Calculated properties

Crystal & Space group & Theory & Calculated band gap [eV] \\
\hline
CTeY$_{3}$ & Cmcm, orthorhombic & HISS & 0.0 \\